According to GGA-PBEsol, the band of the O-H stretch of hydrogen-bonded OH bonded to Si (the higher in wavenumber of 2 such; one mode per cell) at the reacting site before the step O-H* + SiMe2(NMe2)2 → O-SiMe(NMe2)2* + CH4 on SiO2 (amorphous, surface OH: 4.1 nm⁻²) (cell area 1.5 nm²) (remark: not checked against measurements; one small patch, and a learned potential made the glass; rough, from few k-points) has an infrared intensity (per cell, summed over both in-plane directions) of 650 km/mol.

According to rev-vdW-DF2, the band of the scissor of NH2 bonded to Hf and Si (one mode per cell) at the reacting site after the step N-H* + HfCl4 → N-HfCl3* + HCl on 2×1-reconstructed (100) face of silicon with each row consisting of identically oriented NH2–Si–Si–H dimers (cell area 1.2 nm²) (remark: not checked against measurements; the product may have lower forms) has an infrared intensity (per cell, field normal to the surface) of 1.0 km/mol.